ωB97M-V//ωB97X-D3(BJ) predicts that the gas-phase dissociation SnCl2Br⁺ → SnClBr + Cl⁺ (remark: not checked against measurements) has a dissociation energy at 0 K of 6.37 eV.
ωB97M-V//ωB97X-D3(BJ) predicts that YCl2(NCO)⁻(g) → YCl2⁻(g) + NCO(g) (remark: not checked against measurements) has a dissociation energy at 0 K of 5.23 eV.
ωB97M-V//ωB97X-D3(BJ) predicts that the gas-phase dissociation Rh(O2CH)3⁺ → Rh(O2CH)2 + O2CH⁺ (rearranged) (remark: not checked against measurements; far from the other functionals) has a dissociation energy at 0 K of 0.63 eV.
ωB97M-V//ωB97X-D3(BJ) gives cleavage of free RhF2Cl⁺ into RhF2 and Cl with the charge retained on the Cl fragment (remark: not checked against measurements) a dissociation energy at 0 K of 3.78 eV.
ωB97M-V//ωB97X-D3(BJ) predicts that formation of separated PH2⁻ and NCO from the weakly bound fragment complex PH2(NCO)⁻ in the gas phase (remark: not checked against measurements) has a dissociation energy at 0 K of 2.59 eV.
ωB97M-V//ωB97X-D3(BJ) predicts that the gas-phase dissociation ZnH(NEt2)⁻ → Zn(NEt2)⁻ + H (remark: not checked against measurements; the ion is at best metastable) has a dissociation energy at 0 K of 1.83 eV.
ωB97M-V//ωB97X-D3(BJ) gives removal of one neutral fluorine atom from ZrFCl⁺ in vacuum to leave ZrCl⁺ (remark: not checked against measurements) a dissociation energy at 0 K of 6.21 eV.
ωB97M-V//ωB97X-D3(BJ) gives Cl⁻ formation from gas-phase WSCl⁻ by neutral loss of WS (remark: not checked against measurements; a ground state's spin is unsure) a dissociation energy at 0 K of 3.31 eV.